Simulation summary

monoclinic Tl₂GeO₃ (C2/c), carriers: electrons by HSE06 with spin-orbit coupling where it matters, at 300 K -> m*_DOS,e (HSE06) 0.91 m_0
orthorhombic KAlAs₄ (Pnma), (013)-oriented surface by r²SCAN -> specific surface energy 0.57 J/m^2
orthorhombic CaCu₂O₄ (Fmmm) by r²SCAN -> volume 12.6 Å3/atom
cubic WGa₄ (Im3̄m), (321)-oriented surface by r²SCAN -> specific surface energy 1.58 J/m^2
thenardite-type cadmium orthosilicate, (101)-oriented surface by r²SCAN -> specific surface energy 0.88 J/m^2
rhombohedral BiGaO₃ (R3̄c), element: O, temperature: 1200, vacancies: 2 by PET-MAD corrected by r2SCAN, by classical dynamics -> log₁₀ D*(O) (value or upper bound, 1200 K, 2% O vacancies, MD with a DFT-corrected MLIP) -6.35 cm²/s, log σ_ion (or upper bound) for O from DFT-corrected MLIP MD at T = 1200 K and 2% O-site vacancy concentration -0.47 S/cm, Arrhenius barrier E_act for O diffusion at a vacancy fraction of 2% on O sites, by MD with a DFT-corrected force field 0.73 eV
orthorhombic Ag₂Al (Cmcm) by r²SCAN -> formation energy -0.05 eV/atom
orthorhombic VMn₂Ir₃Au₂ (Pmma) by r²SCAN (remark: the magnetic order is undecided) -> net spin moment 0.00 μB/atom
Ni9Sb8 (P-6m2) by r²SCAN -> calculated E_g 0.00 eV
tetragonal V₄WC₄ (I4/m) by r²SCAN -> net spin moment 0.00 μB/atom
rhombohedral Bi₂₄O₃₂(BO₄)(BO₃) (R3) by r²SCAN -> volume 16.0 Å3/atom
CuAu-type copper indium sulfide, (112)-oriented surface by r²SCAN -> r²SCAN adsorption energy E_ads of molecularly adsorbed H₂ -0.06 eV
orthorhombic SrLaGa₃O₇ (Cmm2) by r²SCAN -> formation energy -2.68 eV/atom
orthorhombic Sc₂WO₆ (Pbcn), F interstitial defect (Fᵢ) by r2SCAN, against HSE06's band edges -> position of the defect's donor level below E_CBM 2.48 eV, acceptor transition level relative to the valence band maximum 1.90 eV, depth of the defect's deepest level from the nearer band edge 1.90 eV
Cu3AsSe2S2 (C2) by r²SCAN -> bulk modulus B 74 GPa
tetragonal Tl₂Cu₇Mg₁₆Al₇Se₃₂ (P4̄2m) by r2SCANh -> calculated band gap with SOC 1.38 eV, density ρ 4.17 g/cm3, ΔE vs. competing phases 37 meV per atom